Computed values

Within r2SCAN+rVV10, MgGeSn$_{2}$N$_{4}$ [C2, monoclinic] (shear strain of +4.5% between the [001] and [010] directions) is found to have a calculated lowest direct bandgap of 1.342 eV.
Within PW91, Li4TeO5 [P-1] (-4.5% biaxial strain in the (010) plane) is found to have a calculated lowest direct bandgap of 3.182 eV.
NaLiNb2O6 [R3] was studied in DFT (LDA), where its calculated lowest direct bandgap equals 3.118 eV.
AlInP$_{2}$ [P-4m2, tetragonal] (-1% [001] uniaxial strain) was studied in GW (G0W0 from PBE), where its calculated lowest direct bandgap equals 2.394 eV. Experimentally, Al0.5In0.5P (alloy, F-43m) has a smallest direct gap of 2.61 eV (film, 6e+17 carriers per cm³, p-type cladding layer in laser structure, photoreflectance).